Simulation summary

## orthorhombic AgInSTe (#24)
GGA-PBEsol results
B0: 50 GPa

## tetragonal BaMgPtGe2 (#119)
PET-OMat-S (machine-learned potential) results
B0: 61 GPa

## orthorhombic Ba2Ac2O4IBr (#38)
BEEF-vdW results
B0: 30 GPa

## tetragonal Hf2NbBi (#123)
AM05 results
B0: 126 GPa

## tetragonal Ag2HgO4 (#88)
GGA-PBEsol results
B0: 109 GPa

## monoclinic Cu2AlGaSe2Te2 (#5)
LDA results
B0: 67 GPa

## TiPtAuAg (I-4m2)
EAM (force field) results
B0: 147 GPa

## monoclinic CuAgBr2Cl2 (#5)
r²SCAN+D3(BJ) results
remark: not the ground state; doubtful
B0: 19 GPa

## orthorhombic SrCaAg2Au2Si4 (#21)
GGA-PBEsol results
B0: 96 GPa

## cubic MgCaScIn (#216)
PET-OMAD-S (machine-learned potential) results
B0: 45 GPa

## YInGaAlP4 (Pm)
PET-OMAD-S (machine-learned potential) results
remark: doubtful: the cell is unstable against strain in DFT
B0: 69 GPa

## tetragonal VNb2 (#139)
GGA-PBEsol results
B0: 183 GPa